Computed values

1. cubic TiZr2V [F-43m]: PBEsol (remark: doubtful) Drude plasma energy (mean over directions) 5.267 eV, resistivity times mean free path, ρλ (mean over directions) 6.353 10⁻¹⁶ Ω m²
2. orthorhombic TaMo [Imma]: MACE-MPA-0 (machine-learned potential) (remark: without LO-TO splitting) highest zone-center phonon 227 cm-1
3. IrSiSe [P21/c]: LDA (remark: doubtful: it includes the strain energy of another functional's geometry) formation energy -0.58 eV/atom
4. rhombohedral Sn2Ge3SiN8 [R3m], under uniaxial strain of +1.5% in the [0001] direction: r2SCAN volume 10.8 Å³/atom
5. orthorhombic K3H2F [Immm]: HSE06 (remark: without LO-TO splitting) highest zone-center phonon 698 cm-1
6. NbCuNi6 [Cmmm]: PET-OMAD-S (machine-learned potential) volume 11.3 Å³/atom
7. rhombohedral tetraarsenic triselenide (As4Se3) [R-3m]: vdW-DF3-opt1 volume 22.4 Å³/atom
8. trigonal dimagnesium silicate (Mg2SiO4) [P-3m1], +1% (0001) biaxial strain: r2SCAN static dielectric constant 8.0 [experiment: unstrained Mg2SiO4 (forsterite, orthorhombic, Pnma): static permittivity 6.2]
9. trigonal Ti2Si3C5 [P3m1], in the W2Si3C5 lattice: GW (G0W0 from r2SCAN) computed smallest direct gap 0.994 eV
10. LiTiPdGa [F-43m]: BEEF-vdW (remark: without LO-TO splitting) highest zone-center phonon 449 cm-1
11. tetragonal Ba4PbO5 [I4]: r2SCAN volume 20.6 Å³/atom
12. cubic MgScCu2 [Fm-3m]: r2SCAN lattice constant a 6.348 Å, density 5.099 g/cm³, mean distance to the nearest neighbour 2.749 Å, shortest distance from Cu to its first shell of neighbours 2.749 Å, longest distance from Cu to its first shell of neighbours 2.749 Å
13. Ba2BiSbO6 [R-3], +1% biaxial strain in the (0001) plane: PBEsol static dielectric constant 32.8
14. hexagonal La2GaAl2Ge [P-6m2], +1% biaxial strain in (0001), no Poisson relaxation: HISS+SOC density of states within about 0.2 eV of the Fermi level 0.353 states/eV per atom, energy relative to the unstrained cell 3.285 meV/atom, mean in-plane stress, positive in tension 2.129 GPa
15. tetragonal Y2NiN2 [I4/mmm]: AM05 (remark: doubtful: it includes the strain energy of another functional's geometry) formation energy -1.34 eV/atom
16. rhombohedral GaAlAsSb [R3m], -3% (0001) biaxial strain: r2SCAN lattice constant a 4.071 Å, lattice constant c 20.86 Å, density 4.883 g/cm³, mean distance to the nearest neighbour 2.492 Å, shortest distance from Al to its first shell of neighbours 2.454 Å, longest distance from Al to its first shell of neighbours 2.575 Å
17. tetragonal CuNi4Al5 [P4/mmm]: r2SCAN density 6.017 g/cm³, mean distance to the nearest neighbour 2.480 Å, lattice constant a 2.889 Å, lattice constant c 14.32 Å, mean distance from the Cu site to its 8 nearest neighbours 2.559 Å
18. orthorhombic CdBeSeTe [Pmm2]: PBEsol (remark: without LO-TO splitting) highest zone-center phonon 463 cm-1
19. hexagonal SrHOI [P63mc], external pressure of 3 GPa: PBEsol static dielectric constant 7.1
20. trigonal silver aluminium diselenide (AgAlSe2) [P3m1], under uniaxial strain of +1.5% in the [1-100] direction: CHGNet 0.3.0 (machine-learned potential) (remark: doubtful: this method may have relaxed the cell to another structure than the given one) lowest optical phonon at the zone centre (negative if imaginary) 56.61 cm⁻¹
21. ZrIn3 [I4/mmm], +2.4% biaxial strain in the (001) plane: PET-MAD-S 1.6 (machine-learned potential) lowest optical phonon at the zone centre (negative if imaginary) 83.07 cm⁻¹
22. orthorhombic Hf2ZrTaSi2 [Fmm2]: r2SCAN+SOC volume 18.0 Å³/atom
23. cubic silicon(IV) fluoride (SiF4) [I-43m]: DD-r2SCANH computed smallest direct gap 16.21 eV
24. orthorhombic Rb2AuCl [Cmcm], under uniaxial strain of -1.2% in the [010] direction: PBEsol lowest optical phonon at the zone centre (negative if imaginary) 23.19 cm⁻¹
25. monoclinic Cu2Tl2Se3S [C2], external pressure of 4 GPa: PBEsol (remark: without LO-TO splitting) highest zone-center phonon 335 cm-1
26. Ga2AlPTe3 [Cm]: r2SCAN volume 27.9 Å³/atom
27. Cu6ZnGe [P-6m2]: PBEsol formation energy -0.06 eV/atom
28. tetragonal CaAg2S2 [I41/amd]: PBEsol bulk modulus 51 GPa
29. tetragonal HfMgAl2 [P4/mmm]: PET-OMat-S (machine-learned potential) lowest optical phonon at the zone centre (negative if imaginary) 186.5 cm⁻¹
30. monoclinic Ca2Sn3O8 [C2/m], under uniaxial strain of -1% in the [010] direction: rigid-ion Morse (force field) volume 13.9 Å³/atom
31. tetragonal BaZnSi3 [I4mm]: MS-PBEl formation energy -0.11 eV/atom
32. hexagonal CsScO2 [P63/mmc]: MACE-MPA-0 (machine-learned potential) formation energy -2.66 eV/atom